Simulation summary

compound; space group; case; theory; remark; emission FWHM at 0 K for electron capture in charge state +2 [eV]
monoclinic hafnium(IV) oxide; P21/c; W dopant on a Hf site (W_Hf), M_tot = 0 μ_B at q = +2, M_tot = 1 μ_B at q = +1; DD-r2SCAN; such values missed their lab check; 0.57